Simulation summary

Calculations on NiFe(BO3)2 in R-3 with r2SCAN+U yield a states at the Fermi level of 0.17 per eV per atom.
Calculations on tetragonal AlAg₃Y₄ in P4/mmm, No. 123 with r²SCAN yield a states at the Fermi level of 0.65 per eV per atom.